When dicarbonyl(methylcyclopentadienyl)(nitrosyl)molybdenum adsorbed on bare Mo(110) surface (1.12 nm² surface unit cell, gas-phase pressure of 10 Pa) is calculated with transition-state theory on r2SCAN+rVV10 (remark: the adsorbed molecule has a nearly broken bond), the log10 of the fractional coverage of physisorbed or chemisorbed intact molecules in equilibrium with the gas at 250 °C, not counting reactions is 0.0.

When MoO2Cl2 adsorbed on a full inhibitor layer of butylphosphonic acid (bound by BuPO3H2 + OH* → PC4H10O3* + H2O; 3.3 per nm²), less one molecule per cell, on OH-terminated amorphous HfO2 (6.7 OH nm⁻²) (1.19 nm² surface unit cell, gas-phase pressure of 10 Pa) is calculated with transition-state theory on optB88-vdW//r2SCAN+rVV10 (remark: not checked against measurements; one patch of a glass that a learned potential made; with estimated vibrations), the log10 of the fractional coverage of physisorbed or chemisorbed intact molecules in equilibrium with the gas at 400 °C, not counting reactions is -6.5.

When bis(ethylcyclopentadienyl)ruthenium adsorbed on a full inhibitor layer of butyltrihydroxysilane (bound by Si(nBu)(OH)3 → SiC4H11O3* + H*; 2.8 per nm²), less one molecule per cell, on methylated a-SiO2 (SiOCH model) with 2.8 Si-CH3 and 1.4 OH per nm² (1.45 nm² surface unit cell, gas-phase pressure of 10 Pa) is calculated with transition-state theory on HSE06-D3(BJ)//r2SCAN+rVV10 (remark: not checked against measurements; one patch of a glass that a learned potential made; the slab may have a lower form; with estimated vibrations), the log10 of the fractional coverage of physisorbed or chemisorbed intact molecules in equilibrium with the gas at 250 °C, not counting reactions is -5.9.

When HfCl4 adsorbed on OH-terminated amorphous Al2O3 (7.2 OH nm⁻²) (1.11 nm² surface unit cell, gas-phase pressure of 10 Pa) is calculated with transition-state theory on rev-vdW-DF2//r2SCAN+rVV10 (remark: not checked against measurements; includes a surface proton's move; one patch of a glass that a learned potential made; the slab has a lower form), the log10 of the fractional coverage of physisorbed or chemisorbed intact molecules in equilibrium with the gas at 250 °C, not counting reactions is 0.0.

We ran transition-state theory on r2SCAN+rVV10 on bis(cyclopentadienyl)ruthenium adsorbed on a full inhibitor layer of ethanol (bound by EtOH → C2H5O* + ½ H2; 6.7 per nm²), less one molecule per cell, on clean (100)-oriented TiN surface (1.78 nm² surface unit cell, gas-phase pressure of 10 Pa) (remark: not checked against measurements; its electronic state is in doubt; with estimated vibrations) and found that its log10 of the fractional coverage of physisorbed or chemisorbed intact molecules in equilibrium with the gas at 250 °C, not counting reactions is -5.9.

When Mo(CO)6 adsorbed on a full inhibitor layer of trichloro(propyl)silane (bound by Si(nPr)Cl3 + H* → SiC3H7Cl2* + HCl; 2.6 per nm²), less one molecule per cell, on amorphous Si3N4 with 4.3×10¹⁴ cm⁻² NH2 and 4.3×10¹⁴ cm⁻² NH (1.16 nm² surface unit cell, gas-phase pressure of 10 Pa) is calculated with transition-state theory on HSE06-D3(BJ)//r2SCAN+rVV10 (remark: not checked against measurements; one patch of a glass that a learned potential made; the slab has a lower form; with estimated vibrations), the log10 of the fractional coverage of physisorbed or chemisorbed intact molecules in equilibrium with the gas at 250 °C, not counting reactions is -7.8.

When MoCl5 adsorbed on a full inhibitor layer of hexanethiol (bound by HexSH → C6H13S* + ½ H2; 6.1 per nm²) on bare W(110) (1.48 nm² cell, gas at 10 Pa) is calculated with transition-state theory on r2SCAN+rVV10 (remark: not checked against measurements; each molecule is taken to wait as the bound ion; the adsorbed precursor is ionized, so this holds only at about one per cell; with estimated vibrations), the log10 of the fractional coverage of physisorbed or chemisorbed intact molecules in equilibrium with the gas at 400 °C, not counting reactions is -3.3.

We ran transition-state theory on HSE06-D3(BJ)//r2SCAN+rVV10 on bis(ethylbenzene)molybdenum adsorbed on amorphous TiO2 with 4.1 OH per nm² (1.46 nm² cell, gas at 10 Pa) (remark: not checked against measurements; an electron probably moves on adsorption; one patch of a glass that a learned potential made; the adsorbed molecule is an ion) and found that its log10 of the fractional coverage of physisorbed or chemisorbed intact molecules in equilibrium with the gas at 250 °C, not counting reactions is 0.0.

We ran transition-state theory on r2SCAN+rVV10 on trichloro(cyclopentadienyl)hafnium adsorbed on hydroxylated ZrO2(-111) in the monoclinic phase, with 4.5 bridging OH/nm² (1.33 nm² surface unit cell, gas-phase pressure of 10 Pa) (remark: not checked against measurements; includes a rearrangement of the surface) and found that its log10 of the fractional coverage of physisorbed or chemisorbed intact molecules in equilibrium with the gas at 250 °C, not counting reactions is 0.0.

When HfCl4 adsorbed on bare Cu(110) surface (1.08 nm² surface unit cell, gas-phase pressure of 10 Pa) is calculated with transition-state theory on optB88-vdW//r2SCAN+rVV10 (remark: not checked against measurements), the log10 of the fractional coverage of physisorbed or chemisorbed intact molecules in equilibrium with the gas at 250 °C, not counting reactions is 0.0.

When bis(ethylcyclopentadienyl)ruthenium adsorbed on a full inhibitor layer of 1,2,4-triazole (bound by triazole → C2H3N3*; 3.8 per nm²), less one molecule per cell, on bare Ru(0001) surface (1.57 nm² surface unit cell, gas-phase pressure of 10 Pa) is calculated with transition-state theory on r2SCAN+rVV10 (remark: not checked against measurements; with estimated vibrations), the log10 of the fractional coverage of physisorbed or chemisorbed intact molecules in equilibrium with the gas at 250 °C, not counting reactions is -4.9.

We ran transition-state theory on optB88-vdW//r2SCAN+rVV10 on tetrakis(tert-butoxo)hafnium adsorbed on amorphous WO3 with 4.1 OH per nm² (a model of tungsten's native oxide) (1.46 nm² cell, gas at 10 Pa) (remark: not checked against measurements; one patch of a glass that a learned potential made) and found that its log10 of the fractional coverage of physisorbed or chemisorbed intact molecules in equilibrium with the gas at 250 °C, not counting reactions is -0.8.